Relaxed structures from a DFT study of Hf on Ga's site in GaAlSb2 (P-4m2)

They can include metastable forms and reference structures, such as a clean host or a free molecule. Learned potentials proposed many of the starting structures, and made any amorphous part.

A periodic cell (Al12Ga11HfSb24, charge -1), relaxed in HSE06 with forces of up to 0.10 eV/Å left:
48
Lattice="-4.3383 -8.6766 -6.1288 4.3383 -8.6766 6.1288 -8.6766 4.3383 6.1288" pbc="T T T"
Al -2.215 -10.85 -3.115
Al -2.207 -6.467 -3.105
Al -6.583 -6.377 -3.014
Sb -2.235 -13.018 -1.595
Sb -6.51 -8.685 -1.632
Sb -2.233 -8.665 -1.596
Sb -2.221 -4.3 -1.584
Sb -6.523 -4.245 -1.481
Ga -0.058 -8.666 -0.056
Ga -4.389 -8.69 -0.023
Ga -8.692 -4.309 0.016
Ga -4.345 -4.337 0.006
Ga -2.944 -0.031 0.971
Sb -0.125 -10.832 1.448
Sb -0.119 -6.499 1.449
Sb -4.36 -10.87 1.509
Sb -8.708 -6.518 1.487
Sb -4.346 -6.514 1.505
Sb -0.086 -2.301 1.533
Sb -8.722 -2.117 1.485
Sb -0.083 -14.975 1.556
Sb -4.353 -2.224 1.567
Al -6.539 -10.872 3.041
Al -6.531 -6.518 3.023
Al -6.553 -2.167 3.037
Al -2.227 -10.724 3.12
Al -2.219 -6.658 3.127
Al -2.229 -2.322 3.131
Sb 1.973 -8.648 4.261
Sb -6.552 -13.023 4.636
Sb -6.493 -8.688 4.554
Sb -2.212 -4.46 4.645
Sb -6.55 -4.346 4.564
Sb -6.515 0.002 4.563
Sb -1.869 -8.696 4.76
Ga -4.216 -8.686 5.965
Ga -8.709 -8.598 6.003
Ga -8.716 -0.037 6.03
Hf 3.989 -8.621 6.128
Ga -4.395 -4.387 6.133
Ga -0.024 -4.373 6.133
Ga -4.314 -0.002 6.067
Sb -4.372 -6.583 7.605
Sb -4.355 -2.167 7.592
Sb -0.028 -6.504 7.673
Al -6.59 -6.556 9.033
Al -6.581 -2.083 9.02
Al -2.212 -6.496 9.176

A periodic cell (Al12Ga11HfSb24, net moment 1 μB), relaxed in HSE06:
48
Lattice="-4.3383 -8.6766 -6.1288 4.3383 -8.6766 6.1288 -8.6766 4.3383 6.1288" pbc="T T T"
Al -6.535 -6.493 -3.047
Sb -2.172 -8.671 -1.555
Sb -2.184 -13.031 -1.537
Sb -6.507 -8.678 -1.54
Sb -6.486 -4.326 -1.528
Sb -2.154 -4.313 -1.533
Ga -0.024 -12.997 -0.012
Ga -4.332 -8.666 -0.022
Ga -0.016 -8.677 -0.019
Ga -8.624 -4.334 0.012
Ga -4.32 -4.338 -0.007
Sb -4.332 -10.834 1.492
Sb -0.031 -10.834 1.488
Sb -8.678 -6.517 1.517
Sb -4.347 -6.508 1.51
Sb -0.027 -6.524 1.491
Sb -8.682 -2.158 1.518
Sb -4.348 -2.175 1.519
Sb 0 -15.091 1.597
Sb -0.005 -2.263 1.587
Al 2.132 -10.872 3.014
Al -6.496 -10.82 3.021
Al 2.133 -6.485 3.019
Al -2.181 -10.845 3.055
Al -10.831 -6.524 3.08
Al -6.513 -6.509 3.056
Al -2.184 -6.513 3.051
Al -6.515 -2.171 3.057
Al -2.196 -2.187 3.084
Al -10.823 -2.141 3.085
Sb -6.383 -13.01 4.515
Sb 2.004 -8.683 4.499
Sb -6.536 -8.678 4.582
Sb -2.226 -8.679 4.583
Sb -2.201 -4.357 4.598
Sb -6.523 -4.34 4.585
Sb -6.502 -0.005 4.585
Ga -4.378 -8.673 6.118
Ga -0.084 -8.688 6.124
Ga -4.364 -4.349 6.126
Ga -0.021 -4.336 6.112
Ga -8.669 -0.025 6.117
Ga -4.338 -0.006 6.12
Sb -4.353 -6.513 7.65
Sb -0.003 -6.513 7.626
Sb -4.351 -2.177 7.642
Al -2.16 -6.532 9.161
Hf -4.364 -4.335 12.211

A periodic cell (Al12Ga11HfSb24, charge -3), relaxed in HSE06:
48
Lattice="-4.3383 -8.6766 -6.1288 4.3383 -8.6766 6.1288 -8.6766 4.3383 6.1288" pbc="T T T"
Al -2.259 -10.848 -3.158
Al -2.333 -6.513 -3.166
Al -6.509 -6.387 -3.069
Sb -2.234 -13.023 -1.642
Sb -6.515 -8.668 -1.637
Sb -2.192 -8.67 -1.602
Sb -2.239 -4.352 -1.589
Sb -6.551 -4.261 -1.501
Ga -4.362 -8.679 -0.052
Ga -0.117 -12.919 -0.047
Ga -0.097 -4.405 0.047
Ga -8.77 -4.317 -0.037
Ga -4.374 -4.342 0.004
Ga -0.073 -8.56 0.064
Ga -3.092 -0.079 0.841
Sb -0.142 -15.16 1.35
Sb -0.065 -2.097 1.396
Sb -4.259 -10.854 1.471
Sb -0.042 -10.813 1.484
Sb -8.711 -6.502 1.483
Sb -4.311 -6.525 1.516
Sb -8.775 -2.148 1.5
Sb -4.379 -2.264 1.633
Sb 0.209 -6.47 1.656
Al -6.442 -10.884 2.976
Al 2.139 -10.865 3.024
Al -6.521 -6.521 3.026
Al -2.155 -10.727 3.118
Al -2.086 -6.643 3.05
Al -2.147 -2.283 3.073
Al -6.598 -2.171 3.075
Sb 1.304 -8.612 4.095
Sb -6.595 -8.7 4.547
Sb -6.655 -12.989 4.608
Sb -6.587 -4.357 4.594
Sb -2.173 -4.444 4.593
Sb -6.583 0.018 4.584
Sb -2.033 -8.676 4.775
Hf 3.616 -8.651 5.648
Ga -4.362 -8.692 6.002
Ga -4.346 0.03 6.036
Ga -4.367 -4.36 6.095
Ga 0.003 -4.385 6.116
Sb -4.266 -2.139 7.545
Sb -4.374 -6.54 7.619
Sb -0.019 -6.498 7.699
Al -2.202 -6.477 9.189
Al -5.426 -2.294 9.931

A periodic cell (Al12Ga11HfSb24, charge -2, net moment 1 μB), relaxed in HSE06:
48
Lattice="-4.3383 -8.6766 -6.1288 4.3383 -8.6766 6.1288 -8.6766 4.3383 6.1288" pbc="T T T"
Al -2.226 -10.874 -3.098
Al -2.223 -6.441 -3.094
Al -6.591 -6.366 -3.028
Sb -2.231 -13.041 -1.583
Sb -6.527 -8.672 -1.634
Sb -2.228 -8.66 -1.604
Sb -2.23 -4.285 -1.563
Sb -6.549 -4.246 -1.473
Ga -0.051 -4.348 -0.074
Ga -4.392 -8.677 -0.043
Ga -0.07 -8.676 -0.042
Ga -8.721 -4.292 0.018
Ga -4.366 -4.313 0.018
Ga -2.885 -0.017 0.906
Sb -0.135 -10.858 1.439
Sb -0.122 -6.494 1.443
Sb -4.358 -10.858 1.482
Sb -8.719 -6.508 1.494
Sb -4.354 -6.507 1.498
Sb -4.377 -2.183 1.547
Sb -8.73 -2.106 1.501
Sb -0.085 -15.016 1.574
Sb -0.088 -2.297 1.57
Al -6.527 -10.869 3.027
Al -6.537 -6.52 3.027
Al -6.554 -2.166 3.046
Al -2.237 -10.733 3.112
Al -2.224 -6.65 3.122
Al -2.25 -2.309 3.116
Sb 1.966 -8.661 4.243
Sb -6.555 -13 4.616
Sb -6.506 -8.693 4.558
Sb -2.229 -4.448 4.64
Sb -6.558 -4.349 4.575
Sb -6.534 0.015 4.565
Sb -1.881 -8.7 4.746
Ga -4.222 -8.686 5.965
Ga -8.716 -8.649 6.03
Hf 4.002 -8.647 6.114
Ga -4.399 -4.39 6.144
Ga -0.034 -4.381 6.133
Ga -4.327 0.01 6.066
Sb -4.377 -6.589 7.612
Sb -4.362 -2.157 7.59
Sb -0.037 -6.521 7.651
Al -6.604 -6.554 9.032
Al -6.589 -2.105 9.023
Al -2.2 -6.472 9.176

A periodic cell (Al12Ga11HfSb24, charge -1, net moment 2 μB), relaxed in HSE06:
48
Lattice="-4.3383 -8.6766 -6.1288 4.3383 -8.6766 6.1288 -8.6766 4.3383 6.1288" pbc="T T T"
Al -2.157 -10.878 -3.031
Al -6.508 -6.481 -3.031
Al -2.143 -6.454 -3.024
Sb -2.153 -8.665 -1.558
Sb -2.156 -13.047 -1.525
Sb -6.5 -8.671 -1.527
Sb -6.498 -4.32 -1.501
Sb -2.132 -4.3 -1.507
Ga -0.007 -13.037 0.014
Ga -4.311 -8.659 -0.025
Ga -0.013 -8.672 -0.002
Ga -8.661 -4.326 0.01
Ga -4.311 -4.328 0.003
Sb -4.313 -10.828 1.483
Sb -0.019 -10.85 1.477
Sb -8.681 -6.513 1.526
Sb -4.339 -6.503 1.522
Sb -0.016 -6.503 1.487
Sb -8.683 -2.153 1.528
Sb -4.328 -2.171 1.539
Sb 0.019 -15.116 1.628
Sb 0.008 -2.214 1.614
Al 2.132 -10.876 3.017
Al -6.47 -10.842 3.023
Al 2.135 -6.503 3.027
Al -2.164 -10.85 3.058
Al -6.513 -6.515 3.066
Al -2.167 -6.512 3.062
Al -6.509 -2.162 3.065
Al -2.166 -2.196 3.107
Sb -6.41 -13.015 4.515
Sb 2.042 -8.697 4.487
Sb -6.53 -8.692 4.582
Sb -2.201 -8.684 4.595
Sb -2.201 -4.365 4.625
Sb -6.515 -4.338 4.594
Sb -6.501 0.005 4.594
Ga -4.368 -8.675 6.117
Ga -0.031 -8.697 6.113
Hf 4.311 -8.656 6.096
Ga 0.003 -4.345 6.117
Ga -4.332 -0.005 6.13
Ga -4.361 -4.361 6.151
Ga -8.656 0.027 6.155
Sb 0.026 -6.527 7.625
Sb -4.339 -6.529 7.665
Sb -4.343 -2.175 7.651
Al -2.127 -6.519 9.163

A periodic cell (Al12Ga11HfSb24, charge +1), relaxed in DD-RSH-CAM with forces of up to 0.11 eV/Å left:
48
Lattice="-4.3383 -8.6766 -6.1288 4.3383 -8.6766 6.1288 -8.6766 4.3383 6.1288" pbc="T T T"
Hf -4.361 -8.666 -6.098
Al -6.557 -6.498 -3.043
Sb -2.177 -8.67 -1.55
Sb -2.194 -13.022 -1.54
Sb -6.503 -8.679 -1.546
Sb -6.519 -4.33 -1.534
Sb -2.183 -4.313 -1.531
Ga -4.337 -8.672 -0.013
Ga -8.649 -4.339 0.037
Ga -4.35 -4.347 -0.002
Sb -4.338 -10.841 1.506
Sb -0.025 -10.833 1.507
Sb -8.678 -6.528 1.524
Sb -4.346 -6.512 1.515
Sb -0.016 -6.519 1.509
Sb -8.682 -2.154 1.524
Sb -4.35 -2.18 1.519
Sb -0.005 -15.051 1.599
Sb -0.011 -2.291 1.586
Al -6.511 -10.82 3.02
Al -2.183 -6.504 3.047
Al -2.186 -10.85 3.053
Al -10.822 -6.513 3.081
Al -6.508 -6.507 3.052
Al -6.513 -2.178 3.054
Al -2.216 -2.185 3.089
Al -10.815 -2.146 3.089
Sb -6.443 -13.013 4.535
Sb 2.066 -8.677 4.528
Sb -6.508 -8.679 4.569
Sb -2.204 -8.677 4.565
Sb -2.199 -4.355 4.593
Sb -6.519 -4.343 4.576
Sb -6.492 -0.009 4.571
Ga -4.354 -8.674 6.116
Ga -0.075 -8.688 6.136
Ga -8.686 -8.626 6.067
Ga -8.682 -4.336 6.105
Ga -4.363 -4.349 6.12
Ga -0.028 -4.331 6.117
Ga -8.67 -0.05 6.069
Ga -4.334 -0.009 6.116
Sb -4.351 -6.512 7.646
Sb -0.013 -6.507 7.633
Sb -4.349 -2.179 7.638
Al -6.527 -6.534 9.146
Al -2.177 -6.537 9.159
Al -6.521 -2.136 9.15

A periodic cell (Al12Ga11HfSb24, charge -1), relaxed in DD-RSH-CAM:
48
Lattice="-4.3383 -8.6766 -6.1288 4.3383 -8.6766 6.1288 -8.6766 4.3383 6.1288" pbc="T T T"
Al -2.22 -10.848 -3.118
Al -2.21 -6.467 -3.107
Al -6.591 -6.373 -3.017
Sb -2.236 -13.017 -1.603
Sb -6.506 -8.685 -1.646
Sb -2.233 -8.664 -1.602
Sb -2.221 -4.299 -1.591
Sb -6.525 -4.239 -1.486
Ga -0.058 -8.667 -0.053
Ga -4.389 -8.691 -0.023
Ga -8.694 -4.308 0.017
Ga -4.344 -4.338 0.005
Ga -2.942 -0.034 0.975
Sb -4.358 -10.871 1.517
Sb -0.133 -10.835 1.455
Sb -8.71 -6.52 1.492
Sb -4.343 -6.515 1.513
Sb -0.126 -6.496 1.455
Sb -0.092 -2.285 1.531
Sb -8.725 -2.111 1.488
Sb -0.088 -14.983 1.557
Sb -4.365 -2.222 1.567
Al -6.539 -10.874 3.043
Al -6.531 -6.519 3.022
Al -6.559 -2.166 3.038
Al -2.227 -10.713 3.13
Al -2.218 -6.671 3.137
Al -2.235 -2.327 3.128
Sb 1.969 -8.647 4.261
Sb -6.556 -13.024 4.634
Sb -6.483 -8.689 4.55
Sb -2.214 -4.467 4.64
Sb -6.551 -4.347 4.558
Sb -6.511 0.004 4.558
Sb -1.822 -8.697 4.78
Ga -4.196 -8.686 5.958
Ga -8.707 -8.603 6
Ga -8.715 -0.031 6.03
Hf 3.999 -8.615 6.117
Ga -4.397 -4.388 6.135
Ga -0.024 -4.374 6.133
Ga -4.308 -0.003 6.066
Sb -4.374 -6.588 7.61
Sb -4.355 -2.168 7.6
Sb -0.039 -6.511 7.67
Al -6.594 -6.555 9.033
Al -6.585 -2.083 9.018
Al -2.216 -6.495 9.176

A periodic cell (Al12Ga11HfSb24, net moment 1 μB), relaxed in DD-RSH-CAM:
48
Lattice="-4.3383 -8.6766 -6.1288 4.3383 -8.6766 6.1288 -8.6766 4.3383 6.1288" pbc="T T T"
Al -6.535 -6.494 -3.047
Sb -2.173 -8.67 -1.563
Sb -2.183 -13.031 -1.542
Sb -6.506 -8.678 -1.547
Sb -6.488 -4.326 -1.534
Sb -2.153 -4.312 -1.538
Ga -0.023 -13.003 -0.012
Ga -4.332 -8.666 -0.022
Ga -0.016 -8.678 -0.02
Ga -8.628 -4.334 0.012
Ga -4.319 -4.339 -0.007
Sb -4.333 -10.834 1.498
Sb -0.031 -10.836 1.494
Sb -8.68 -6.518 1.522
Sb -4.348 -6.508 1.517
Sb -0.027 -6.523 1.496
Sb -8.683 -2.158 1.524
Sb -4.348 -2.176 1.525
Sb -0.001 -15.102 1.599
Sb -0.005 -2.252 1.589
Al 2.132 -10.872 3.014
Al -6.497 -10.82 3.022
Al 2.134 -6.484 3.02
Al -2.181 -10.845 3.055
Al -10.832 -6.524 3.08
Al -6.515 -6.51 3.055
Al -2.183 -6.513 3.051
Al -6.515 -2.17 3.057
Al -2.196 -2.187 3.083
Al -10.824 -2.141 3.084
Sb -6.391 -13.01 4.513
Sb 2.012 -8.683 4.496
Sb -6.535 -8.678 4.576
Sb -2.225 -8.679 4.578
Sb -2.202 -4.357 4.592
Sb -6.524 -4.34 4.578
Sb -6.501 -0.005 4.579
Ga -4.378 -8.672 6.119
Ga -0.081 -8.688 6.125
Ga -4.364 -4.349 6.126
Ga -0.021 -4.335 6.112
Ga -8.667 -0.019 6.117
Ga -4.336 -0.008 6.12
Sb -0.003 -6.513 7.633
Sb -4.351 -2.178 7.649
Sb -4.352 -6.512 7.656
Al -2.161 -6.531 9.162
Hf -4.365 -4.335 12.209

A periodic cell (Al12Ga11HfSb24, charge -3), relaxed in DD-RSH-CAM:
48
Lattice="-4.3383 -8.6766 -6.1288 4.3383 -8.6766 6.1288 -8.6766 4.3383 6.1288" pbc="T T T"
Al -2.262 -10.843 -3.164
Al -2.346 -6.519 -3.178
Al -6.486 -6.388 -3.067
Sb -2.226 -13.025 -1.661
Sb -6.503 -8.669 -1.643
Sb -2.186 -8.669 -1.607
Sb -2.243 -4.358 -1.597
Sb -6.549 -4.263 -1.503
Ga -0.112 -12.934 -0.044
Ga -4.356 -8.684 -0.047
Ga -0.095 -4.395 0.046
Ga -8.779 -4.312 -0.041
Ga -4.372 -4.341 0.014
Ga -0.07 -8.564 0.073
Sb -0.148 -15.204 1.322
Sb -0.07 -2.078 1.397
Sb -4.248 -10.862 1.48
Sb -0.036 -10.822 1.5
Sb -8.708 -6.494 1.49
Sb -4.307 -6.527 1.53
Sb -8.778 -2.14 1.507
Sb 0.216 -6.463 1.669
Sb -4.381 -2.266 1.652
Al -6.437 -10.882 2.969
Al 2.139 -10.854 3.048
Al -6.519 -6.516 3.03
Al -2.152 -10.727 3.131
Al -2.086 -6.646 3.058
Al -2.14 -2.29 3.081
Al -6.606 -2.169 3.08
Sb 1.27 -8.585 4.061
Sb -6.588 -8.7 4.541
Sb -6.668 -12.98 4.608
Sb -2.171 -4.451 4.595
Sb -6.587 -4.354 4.593
Sb -6.584 0.023 4.578
Sb -2.017 -8.675 4.788
Hf 3.593 -8.693 5.6
Ga -4.358 -8.682 6.01
Ga -4.34 0.042 6.03
Ga -4.366 -4.352 6.101
Ga 0.019 -4.396 6.112
Ga 1.214 -8.754 6.938
Sb -4.263 -2.128 7.545
Sb -4.379 -6.532 7.633
Sb -0.013 -6.496 7.719
Al -2.206 -6.47 9.192
Al -5.434 -2.304 9.922

A periodic cell (Al12Ga11HfSb24, charge -2, net moment 1 μB), relaxed in DD-RSH-CAM:
48
Lattice="-4.3383 -8.6766 -6.1288 4.3383 -8.6766 6.1288 -8.6766 4.3383 6.1288" pbc="T T T"
Al -2.23 -10.871 -3.1
Al -2.225 -6.441 -3.096
Al -6.599 -6.362 -3.031
Sb -6.525 -8.672 -1.65
Sb -2.232 -13.04 -1.59
Sb -2.226 -8.659 -1.611
Sb -2.231 -4.284 -1.569
Sb -6.551 -4.24 -1.478
Ga -4.392 -8.677 -0.045
Ga -0.07 -8.677 -0.039
Ga -8.724 -4.291 0.021
Ga -4.366 -4.313 0.018
Ga -2.885 -0.019 0.911
Sb -0.143 -10.864 1.446
Sb -0.13 -6.489 1.448
Sb -4.356 -10.858 1.488
Sb -8.721 -6.509 1.5
Sb -4.35 -6.507 1.506
Sb -4.389 -2.177 1.546
Sb -8.732 -2.101 1.504
Sb -0.09 -15.027 1.575
Sb -0.094 -2.281 1.569
Al -6.526 -10.87 3.028
Al -6.537 -6.521 3.026
Al -6.559 -2.165 3.048
Al -2.237 -10.722 3.121
Al -2.222 -6.662 3.132
Al -2.257 -2.313 3.114
Sb 1.966 -8.661 4.244
Sb -6.56 -13.001 4.615
Sb -6.497 -8.693 4.555
Sb -2.23 -4.455 4.635
Sb -6.559 -4.349 4.569
Sb -6.531 0.016 4.56
Sb -1.834 -8.701 4.766
Ga -8.713 -8.655 6.027
Ga -4.202 -8.686 5.957
Hf 4.011 -8.644 6.105
Ga -4.401 -4.392 6.146
Ga -0.034 -4.383 6.133
Ga -8.727 -0.002 6.053
Ga -4.32 0.009 6.063
Sb -4.379 -6.594 7.617
Sb -0.049 -6.529 7.648
Sb -4.361 -2.157 7.597
Al -6.608 -6.554 9.031
Al -6.593 -2.104 9.021
Al -2.204 -6.471 9.176

A periodic cell (Al12Ga11HfSb24, charge -1, net moment 2 μB), relaxed in DD-RSH-CAM with forces of up to 0.10 eV/Å left:
48
Lattice="-4.3383 -8.6766 -6.1288 4.3383 -8.6766 6.1288 -8.6766 4.3383 6.1288" pbc="T T T"
Al -2.156 -10.878 -3.03
Al -6.509 -6.481 -3.03
Al -2.142 -6.453 -3.024
Sb -2.152 -8.665 -1.565
Sb -2.156 -13.049 -1.531
Sb -6.5 -8.671 -1.533
Sb -6.501 -4.32 -1.506
Sb -2.132 -4.299 -1.511
Ga -0.005 -13.043 0.012
Ga -4.31 -8.657 -0.026
Ga -0.013 -8.672 -0.002
Ga -8.666 -4.327 0.011
Ga -4.312 -4.329 0.004
Sb -0.02 -10.853 1.481
Sb -4.313 -10.827 1.488
Sb -8.682 -6.514 1.531
Sb -4.34 -6.504 1.529
Sb -0.017 -6.5 1.491
Sb -8.683 -2.153 1.534
Sb -4.327 -2.172 1.546
Sb 0.02 -15.124 1.632
Sb 0.008 -2.204 1.617
Al 2.133 -10.877 3.016
Al -6.471 -10.843 3.024
Al 2.135 -6.503 3.027
Al -2.164 -10.85 3.058
Al -6.514 -6.515 3.066
Al -2.167 -6.512 3.062
Al -6.509 -2.162 3.065
Al -2.166 -2.195 3.107
Sb -6.421 -13.016 4.513
Sb 2.05 -8.698 4.483
Sb -6.529 -8.693 4.576
Sb -2.198 -8.684 4.59
Sb -2.202 -4.365 4.619
Sb -6.516 -4.338 4.588
Sb -6.499 0.006 4.588
Ga -4.367 -8.675 6.117
Ga -0.027 -8.698 6.114
Hf 4.309 -8.655 6.095
Ga 0.002 -4.345 6.118
Ga -4.332 -0.006 6.13
Ga -4.362 -4.361 6.151
Ga -8.653 0.033 6.153
Sb 0.028 -6.527 7.63
Sb -4.338 -6.529 7.671
Sb -4.343 -2.175 7.658
Al -2.127 -6.519 9.163
